Simulation summary

crystal & case & method & remark & result \\
\hline
hydroxylated α-Al2O3(0001), with 15.3 bridging OH per nm² & recoil ejection of OH from the surface, recoil: 8.56 eV to whole OH, direction: outward normal, O-Al bonds to surface: 2, depth of group's O below highest atom: 0.86 Å, cell: 1.37 nm², temperature: 0 K, one trajectory & r2SCAN molecular dynamics & the fragment may still share charge with the slab where its flight was stopped & rise of the OH (at 5.57 fs) 0.54 Å; rise of the OH (at 11.6 fs) 1.07 Å; rise of the OH (at 17.11 fs) 1.51 Å; rise of the OH (at 24.38 fs) 2.03 Å; rise of the OH (at 32.21 fs) 2.55 Å; rise of the OH (at 39.7 fs) 3.01 Å \\
hydroxylated monoclinic HfO2(001), with 7.6 bridging OH per nm² & recoil ejection of OH from the surface, kick along the outward normal to the group OH as a whole, which has 2 O-Hf bonds to the surface and whose O lies 0.51 Å below the highest atom, 1.06 nm² cell at 0 K, one trajectory after a recoil of 7.952 eV & r2SCAN molecular dynamics & - & rise of the OH (at 5.79 fs) 0.54 Å; rise of the OH (at 12.15 fs) 1.06 Å; rise of the OH (at 19.34 fs) 1.58 Å; rise of the OH (at 26.09 fs) 2.00 Å; rise of the OH (at 35.02 fs) 2.50 Å; rise of the OH (at 45.38 fs) 3.01 Å \\
β-Si3N4(0001) covered with OH (6.0 nm⁻²) and NH (6.0 nm⁻²) & recoil ejection of OH from the surface, kick along the outward normal to the group OH as a whole, which has 1 O-Si bond to the surface and whose O is outermost, 1.50 nm² cell at 0 K, one trajectory after a recoil of 7.048 eV & r2SCAN molecular dynamics & - & rise of the OH (at 6.14 fs) 0.53 Å; rise of the OH (at 12.84 fs) 1.00 Å; rise of the OH (at 22.07 fs) 1.52 Å; rise of the OH (at 35.57 fs) 2.05 Å; rise of the OH (at 52.07 fs) 2.54 Å \\